Simulation summary

Q: What does DFT-r2SCAN give for Cu at the Σ11 (113)[1-10] symmetric tilt grain boundary in fcc Al (most stable interstitial site, one solute atom per 0.93 nm²) (remark: this method missed its lab check)?
A: The energy change on moving the solute from a substitutional site in bulk Al to the segregation site is 0.29 eV.